DFT results

At the PBEsol level, AuLiPtTi (I4̄m2, tetragonal) shows a N(E) within ~0.2 eV of EF of 0.677 states/eV per atom, a ⟨vF⟩ of 4.891 10⁵ m/s, a GH of 33.37 GPa, an E_VRH of 93.01 GPa, an intraband plasma frequency ωp (isotropic average) of 5.396 eV and a direction-averaged ρλ of 8.534 10⁻¹⁶ Ω m².
At the HSE06 level, Mg₂NiSi (P6₃/mmc, hexagonal) shows a N(E) within ~0.2 eV of EF of 0.278 states/eV per atom.